Computed values

Compound, Space group, Case, Functional, Remark, Result
"initially bare tetragonal SrTiO3(001), SrO-ended, after replacing 2.5 O per nm² by S", -, "reaction O(surface) + H2S(g) → S(surface) + H2O(g), 1.21 nm² cell", RPA@PBEsol//r2SCAN+rVV10, not checked against measurements, "integral reaction energy at this coverage, averaged from zero coverage -1.14 eV"
NiPr2⁻ + WF5 fragmentation channel in DEA to gaseous WF5(NiPr2), -, -, B2GP-PLYP-D3(BJ)//ωB97X-D3(BJ), not checked against measurements, thermochemical threshold at 0 K 2.60 eV
reaction cyclo[CCHCHCHCHCH]* → cyclo[CCCHCHCHCH]* + H* on Si-terminated Mo5Si3(110), -, -, optB88-vdW//rev-vdW-DF2, the same calculation in rev-vdW-DF2 missed its lab check, "forward barrier E_a,fwd, referenced to the adsorbed reactant 0.88 eV"
"an SnS-type monolayer of Pb2STe (Pb and S above, Pb and Te below)", -, relaxed from a polar start, r2SCAN+rVV10, not checked against measurements; another form is lower than the polar one, closest Pb–S contact around 5-coordinate Pb 2.68 Å; largest Pb–S interatomic distance for Pb with 5 neighbours 3.56 Å; closest Pb–Te contact around 5-coordinate Pb 3.00 Å; largest Pb–Te interatomic distance for Pb with 5 neighbours 3.24 Å
amorphous Ga2O3, -, "H atom (neighbours Ga at 1.58 Å (which has 2 O); nearest O at 2.26 and 2.66 Å) at an O vacancy with one H 2.1 Å away (charge 0; as H on metal; the missing O was bonded to 2 Ga; the metals nearest to the vacant site are Ga at 1.2 Å, Ga at 2.2 Å, Ga at 3.2 Å, Ga at 3.5 Å and Ga at 3.5 Å)", HSE06 on r2SCAN geometries, not checked against measurements; a learned potential made the glass; this form is never the stable one in HSE06, isotropic hyperfine constant A_iso of ¹H 284 MHz; smallest-magnitude principal value of the ¹H hyperfine tensor 280 MHz; intermediate-magnitude principal value of the ¹H hyperfine tensor 285 MHz; ¹H hyperfine coupling tensor principal component (largest in magnitude) 287 MHz
interstitial oxygen close to the interface between HfO2 and GaN(0001), -, "5.4 Å into the GaN from interface 2, the N face, (000-1), of GaN against HfO2, bonded to 4 Ga at charge +2, bonded to 2 Ga + 1 N at charge 0", r2SCAN meta-GGA, one site in one model; a metastable level in HSE06; includes a wider rearrangement of the stack; the defect moves or rebonds away from this site; the same calculation in HSE06 missed its lab check, +2/+1 CTL relative to the GaN VBM 1.00 eV; +1/0 CTL relative to the GaN VBM 0.81 eV
amorphous oxide with a metal composition of In:Ga:Zn = 1:3:6, -, "O atom (bonded to 1 Ga and 3 Zn; 3.06 Å from the defect) at an O vacancy (charge +2; the missing O was bonded to 1 In and 3 Zn; nearest metals Zn at 2.0 Å, Zn at 2.0 Å, In at 2.4 Å, Zn at 2.5 Å and Zn at 2.9 Å)", r2SCAN meta-GGA, such values missed their lab check; a learned potential made the glass, ¹⁷O quadrupole coupling constant (C_Q) -2.38 MHz; asymmetry η_Q of the quadrupole coupling tensor 0.21
alpha-cristobalite SiO2 (101) surface carrying 4.9 × 10¹⁴ single silanols/cm², -, "band of the Hf-O stretch of OH bonded to Hf (mixed with the bend of OH bonded to Hf; the 2nd highest in wavenumber of 3 such; one mode per cell) at the reacting site before the step Hf-O-H* + GaMe3 → Hf-O-GaMe2* + CH4 (earlier: HfCl4 binds at O-H and loses Cl as HCl, then H2O replaces the grafted group's Cl with OH, releasing HCl (three times)), computational cell 1.6 nm² in area", r2SCAN+rVV10, "not checked against measurements; less sure, as it couples to atoms that were held", IR band intensity per simulation cell (electric field along the surface normal) 1.0 km/mol
glassy Zr2Al2O7, -, "reaction Al-O + H2 → Al-H + H-O of one molecule with one Al-O bond, attack at Al with 4 O nearest neighbors, breaking a typical 1.73 Å bond to O, which has 2 Al and 1 Zr neighbors and bond angles of 117° and 130° with that bond", transition-state theory on r2SCAN+rVV10, "not checked against measurements; a learned potential made the glass; other bonds change too; the search is unsure in glasses with a metal; includes the molecule's move from another atom, where it may react more easily; rough, as the saddle's unstable mode wasn't resolved; the attacked bond doesn't fully break; no tunnelling or back reaction", decadic logarithm of the rate coefficient in s⁻¹ for a molecule in the site neighbouring the bond at 400 °C 5.8; decadic logarithm of the rate coefficient in s⁻¹ for a molecule in the site neighbouring the bond at 900 °C 8.8
diamond cubic Si, "Fd-3m, cubic", "Te_Si–Sn_Si, total magnetization (μB): 0 for q = +2, 1 for q = +1", HISS, -, mass-weighted lattice relaxation ΔQ between the +2 and +1 charge states 0.77 amu^½ Å; maximum ionic displacement between the +2 and +1 charge states 0.05 Å
gaseous AsH(OMe), -, name: hydrido(methoxo)arsenic, G0W0@ωB97X-D3(BJ)//ωB97X-D3(BJ), not checked against measurements, "binding energy of occupied level 1 counted down from the HOMO, degenerate levels counted once 8.2 eV; binding energy of occupied level 2 counted down from the HOMO, degenerate levels counted once 10.9 eV; binding energy of occupied level 3 counted down from the HOMO, degenerate levels counted once 11.1 eV; binding energy of occupied level 4 counted down from the HOMO, degenerate levels counted once 11.3 eV; binding energy of occupied level 5 counted down from the HOMO, degenerate levels counted once 11.8 eV; binding energy of occupied level 6 counted down from the HOMO, degenerate levels counted once 11.9 eV"
the aqueous equilibrium [Hg(NH2OH)(H2O)5]²⁺ + NH2OH ⇌ [Hg(NH2OH)2(H2O)3]²⁺ + 2 H2O, -, "ligand, in any protonation state: hydroxylamine", r2SCAN-D4/SMD//B3LYP-D4 with no outer waters, the same calculation in ωB97M-V/SMD missed its lab check; the method's mean absolute error on like measurements is 10.1 log units, log stability constant (log₁₀ K) at 25 °C 9.0